DFT results

Compound	Space group	Case	Theory	Na–O nearest-neighbour bond length for charge +1 [Å]	Magnitude of the Na displacement from its lattice site for defect charge +1 [Å]	Na–O nearest-neighbour bond length for charge 0 [Å]	Magnitude of the Na displacement from its lattice site for defect charge 0 [Å]	Na–O nearest-neighbour bond length for charge -1 [Å]	Magnitude of the Na displacement from its lattice site for defect charge -1 [Å]
ordered Mg0.5Zn0.5O	Pmc2_1, no. 26	Na-for-Zn substitution, ordered alloy	DD-RSH-CAM	2.11	0.12	2.14	0.14	2.19	0.02